At the LAK on r2SCAN geometries level, a Ga atom (bonded to 5 O at 1.87 to 2.09 Å) in amorphous gallium zinc oxide with an atomic Ga:Zn ratio of 5:1 (defect-free, melt-quenched sample 3) (remark: such values missed their lab check; a learned potential made the glass) shows a ⁷¹Ga QCC (C_Q) of 15.8 MHz.